First-principles data

When La4Ti3O12(10-14) deposited on SrBi2Ta2O9(100) is calculated with r²SCAN+rVV10 with HSE06 band edges, the VBO (La4Ti3O12 − SrBi2Ta2O9) is -0.0250 eV and the CBO (La4Ti3O12 − SrBi2Ta2O9) is 0.735 eV.

We ran r²SCAN+rVV10 with HSE06 band edges on P42/mnm ZnF2(100) on Pm-3m SrTiO3(110) and found that its VBO (ZnF2 − SrTiO3) is -1.89 eV and its CBO (ZnF2 − SrTiO3) is 0.930 eV.

We ran r²SCAN+rVV10 with HSE06 band edges on SrO2(001) deposited on NaYS2(10-14) and found that its VBO (SrO2 − NaYS2) is -1.30 eV and its CBO (SrO2 − NaYS2) is 0.220 eV.

When Fm-3m RbBr(110) on I-42d CuInSe2(110) is calculated with r²SCAN+rVV10 with HSE06 band edges, the VBO (RbBr − CuInSe2) is -2.63 eV and the CBO (RbBr − CuInSe2) is 1.99 eV.

When MgF2(101) deposited on TiO2(101) [P4_2/mnm], fit 3 is calculated with r²SCAN+rVV10 with HSE06 band edges, the VBO (MgF2 − TiO2) is -2.98 eV and the CBO (MgF2 − TiO2) is 3.27 eV.

When AlP(100) deposited on SrCaGe(001) is calculated with r²SCAN+rVV10 with HSE06 band edges, the VBO (AlP − SrCaGe) is -0.749 eV and the CBO (AlP − SrCaGe) is 0.660 eV.

We ran r²SCAN+rVV10 with HSE06 band edges on CaMg2N2(0001) deposited on Sr3V2O8(0001) and found that its VBO (CaMg2N2 − Sr3V2O8) is 3.45 eV and its CBO (CaMg2N2 − Sr3V2O8) is 1.52 eV.

We ran r²SCAN+rVV10 with HSE06 band edges on HgI2(001) deposited on Er2O2Se(0001) (remark: 4f levels left out) and found that its VBO (HgI2 − Er2O2Se) is -1.54 eV and its CBO (HgI2 − Er2O2Se) is -2.74 eV.

We ran r²SCAN+rVV10 with HSE06 band edges on cubic CdSe(110) deposited on Cu2O(110), fit 2 and found that its VBO (CdSe − Cu2O) is -0.708 eV and its CBO (CdSe − Cu2O) is -1.27 eV.

We ran r²SCAN+rVV10 with HSE06 band edges on BaPdS2(010) deposited on OsSb2(010) and found that its VBO (BaPdS2 − OsSb2) is -0.125 eV and its CBO (BaPdS2 − OsSb2) is 0.192 eV.

When NaH(100) deposited on AlN(10-10) is calculated with r²SCAN+rVV10 with HSE06 band edges, the VBO (NaH − AlN) is -1.10 eV and the CBO (NaH − AlN) is -1.85 eV.

We ran r²SCAN+rVV10 with HSE06 band edges on Ge2Sb2Te5(0001) deposited on KI(100) and found that its VBO (Ge2Sb2Te5 − KI) is 1.64 eV and its CBO (Ge2Sb2Te5 − KI) is -2.74 eV.

When HoAuSn(110) deposited on CuInSe2(110) is calculated with r²SCAN+rVV10 with HSE06 band edges (remark: 4f levels left out), the VBO (HoAuSn − CuInSe2) is 0.943 eV and the CBO (HoAuSn − CuInSe2) is 0.242 eV.

When P4/nmm BaZrN2(001) on Fd-3m Si(100) is calculated with r²SCAN+rVV10 with HSE06 band edges, the VBO (BaZrN2 − Si) is -0.448 eV and the CBO (BaZrN2 − Si) is 0.419 eV.

We ran r²SCAN+rVV10 with HSE06 band edges on RbNdS2(10-11) deposited on Si(110) (remark: 4f levels left out) and found that its VBO (RbNdS2 − Si) is -1.88 eV and its CBO (RbNdS2 − Si) is 0.0755 eV.

We ran r²SCAN+rVV10 with HSE06 band edges on Immm LiC(112) on P63mc CdS(11-20) and found that its VBO (LiC − CdS) is -1.30 eV and its CBO (LiC − CdS) is 1.16 eV.

When F-43m AlP(110) on R-3 NaBiO3(0001) is calculated with r²SCAN+rVV10 with HSE06 band edges, the VBO (AlP − NaBiO3) is 1.03 eV and the CBO (AlP − NaBiO3) is 0.665 eV.

When F-43m AlP(110) on Pnma SnS(100), fit 2 is calculated with r²SCAN+rVV10 with HSE06 band edges, the VBO (AlP − SnS) is -0.433 eV and the CBO (AlP − SnS) is 0.604 eV.

We ran r²SCAN+rVV10 with HSE06 band edges on SrN6(011) deposited on InOF(101) and found that its VBO (SrN6 − InOF) is 1.19 eV and its CBO (SrN6 − InOF) is 2.96 eV.

We ran r²SCAN+rVV10 with HSE06 band edges on Fm-3m PrN(100) on F-43m CdSe(110) (remark: 4f levels left out) and found that its VBO (PrN − CdSe) is 0.944 eV and its CBO (PrN − CdSe) is -0.0278 eV.

When R-3m CuRhO2(01-12) on C2/m Ga2O3(100) is calculated with r²SCAN+rVV10 with HSE06 band edges, the VBO (CuRhO2 − Ga2O3) is 2.28 eV and the CBO (CuRhO2 − Ga2O3) is 0.400 eV.

We ran r²SCAN+rVV10 with HSE06 band edges on RbLaO2(10-14) deposited on TiO2(110) [P4_2/mnm] and found that its VBO (RbLaO2 − TiO2) is 0.584 eV and its CBO (RbLaO2 − TiO2) is 1.95 eV.

When GaSb(110) deposited on DyNiSb(110) is calculated with r²SCAN+rVV10 with HSE06 band edges (remark: 4f levels left out), the VBO (GaSb − DyNiSb) is -0.214 eV and the CBO (GaSb − DyNiSb) is -0.0313 eV.

We ran r²SCAN+rVV10 with HSE06 band edges on RbI(100) deposited on NaBr(100) and found that its VBO (RbI − NaBr) is 0.650 eV and its CBO (RbI − NaBr) is -0.0819 eV.